Calculated properties

Q: What does r²SCAN molecular dynamics give for the recoil ejection of HfF5 from the surface of HfO2(-111) (monoclinic, fluorinated, 18.3 F/nm²) (HfF5 kicked as a unit along the outward surface normal, shared ligands included, bound by 3 Hf-O and 7 F-Hf bonds, Hf 1.78 Å below the topmost atom, 1.31 nm² supercell, T = 0 K) (remark: not checked against measurements; may be off, as the trajectory didn't conserve energy well)?
A: The outward translational energy of desorbed HfF4 (estimated, 11.4 eV recoil) is 0.07 eV.